Computed values

formula & functional & remark & result \\
\hline
Pd$_3$Te$_2$ (110)/SrUO$_4$ (01$\bar{1}$2) & r2SCAN+rVV10 & this method failed a lab check: work of separation & work per unit area to separate the interface into two free surfaces 0.79 J/m2 \\
HgIn (11$\bar{2}$0)/BaAl$_2$O$_4$ (0001) & r2SCAN+rVV10 & this method failed a lab check: work of separation & work per unit area to separate the interface into two free surfaces 0.93 J/m2 \\
δ-NbN (100)/tetragonal MoO$_2$ (001) & r2SCAN+rVV10 & - & work per unit area to separate the interface into two free surfaces 2.24 J/m2; shortest film–substrate distance 1.99 angstrom; contact potential difference Φ(NbN) − Φ(MoO$_2$) -1.50 eV \\
NbRu (111)/HfGeTe$_4$ (010) & r2SCAN+rVV10 & this method failed a lab check: work of separation & work per unit area to separate the interface into two free surfaces 2.22 J/m2 \\
Zr$_3$Te (100)/AgLaOS (001) & r2SCAN+rVV10 & this method failed a lab check: work of separation & work per unit area to separate the interface into two free surfaces 2.72 J/m2 \\
Cu (001)/BaF$_2$ (111) & r2SCAN+rVV10 & this method failed a lab check: a work of adhesion's change between two substrates & reversible work per unit area to separate the interface into two free surfaces 0.52 J/m2; work of adhesion (limited to the metal's work of cohesion) 0.52 J/m2; wetting angle 138 deg \\
AlAs (110)/La$_2$TiO$_5$ (001) & r2SCAN+rVV10 & - & work per unit area to separate the interface into two free surfaces 1.79 J/m2; shortest film–substrate distance 1.75 angstrom; interface dipole potential 2.55 eV \\
I4/mcm Zr2Ni(110) on Pnma SnS(100) & r2SCAN+rVV10 & this method failed a lab check: work of separation & work per unit area to separate the interface into two free surfaces 2.61 J/m2 \\
CuMnAs (100)/InNbO$_4$ (11$\bar{1}$) & r2SCAN+rVV10 & this method failed a lab check: work of separation & work per unit area to separate the interface into two free surfaces 1.69 J/m2 \\
Pb(111) on V-ended VB2(0001) (aluminium diboride structure) & r2SCAN+rVV10 & - & reversible work per unit area to separate the interface into two free surfaces 2.86 J/m2; work of adhesion (limited to the metal's work of cohesion) 0.93 J/m2; wetting angle 0 deg; interfacial distance 2.33 angstrom \\
CoAl (110)/WC-terminated W$_2$C (110) & r2SCAN+rVV10 & - & reversible work per unit area to separate the interface into two free surfaces 3.83 J/m2; work of adhesion (limited to the metal's work of cohesion) 3.83 J/m2; wetting angle 64 deg; interfacial distance 1.52 angstrom \\
Rh (111)/Si-terminated W$_5$Si$_3$ (110) & r2SCAN+rVV10 & this method failed its lab check & reversible work per unit area to separate the interface into two free surfaces 4.77 J/m2; work of adhesion (limited to the metal's work of cohesion) 4.77 J/m2; wetting angle 38 deg \\
Pt$_2$B (10$\bar{1}$0)/Sr$_2$Sn (001) & r2SCAN+rVV10 & this method failed a lab check: work of separation & work per unit area to separate the interface into two free surfaces 2.10 J/m2 \\
P6/mmm TaB2(10-11) on P63mc CdSe(0001)A & r2SCAN+rVV10 & this method failed a lab check: work of separation & work per unit area to separate the interface into two free surfaces 0.77 J/m2 \\
Fm-3m PtSn2(111) on Pnma TiB(101) & r2SCAN+rVV10 & - & work per unit area to separate the interface into two free surfaces 2.99 J/m2; shortest film–substrate distance 2.37 angstrom; contact potential difference Φ(PtSn$_2$) − Φ(TiB) 0.41 eV \\
Ag$_2$ZnSnS$_4$ (001)/WSe$_2$ (0001) & r2SCAN+rVV10 & - & work per unit area to separate the interface into two free surfaces 0.37 J/m2; shortest film–substrate distance 2.77 angstrom; interface dipole potential 0.46 eV \\
β-W (110)/Cu$_3$Ge (100) & r2SCAN+rVV10 & - & work per unit area to separate the interface into two free surfaces 4.41 J/m2; shortest film–substrate distance 2.49 angstrom; contact potential difference Φ(W) − Φ(Cu$_3$Ge) -0.83 eV \\
AlP (110)/CsICl$_2$ (01$\bar{1}$2) & r2SCAN+rVV10 & - & work per unit area to separate the interface into two free surfaces 0.77 J/m2; shortest film–substrate distance 2.13 angstrom; interface dipole potential -0.60 eV \\
Sr$_3$Ti$_2$O$_7$ (001)/MgO (100) & r2SCAN+rVV10 & - & work per unit area to separate the interface into two free surfaces 0.57 J/m2; shortest film–substrate distance 2.19 angstrom; interface dipole potential -0.99 eV \\
Ni(111) on Li2SiO3(100) (lithium metasilicate structure) & r2SCAN+rVV10 & this method failed a lab check: a work of adhesion's change between two substrates & reversible work per unit area to separate the interface into two free surfaces 0.63 J/m2; work of adhesion (limited to the metal's work of cohesion) 0.63 J/m2; wetting angle 138 deg \\
Sr (111)/ThO$_2$ (110) & r2SCAN+rVV10 & this method failed a lab check: a work of adhesion's change between two substrates & reversible work per unit area to separate the interface into two free surfaces 1.04 J/m2; work of adhesion (limited to the metal's work of cohesion) 0.86 J/m2; wetting angle 0 deg \\
InN (0001)A/Ge$_2$Sb$_2$Te$_5$ (0001) & r2SCAN+rVV10 & - & work per unit area to separate the interface into two free surfaces 1.04 J/m2; shortest film–substrate distance 2.03 angstrom; interface dipole potential -0.08 eV \\
Au (001)/BaWO$_4$ (001) & r2SCAN+rVV10 & this method failed a lab check: a work of adhesion's change between two substrates & reversible work per unit area to separate the interface into two free surfaces 0.51 J/m2; work of adhesion (limited to the metal's work of cohesion) 0.51 J/m2; wetting angle 129 deg \\
CeO$_2$ (110)/Sc$_2$S$_3$ (001) & r2SCAN+rVV10 & - & work per unit area to separate the interface into two free surfaces 1.08 J/m2; shortest film–substrate distance 2.00 angstrom; interface dipole potential -1.96 eV \\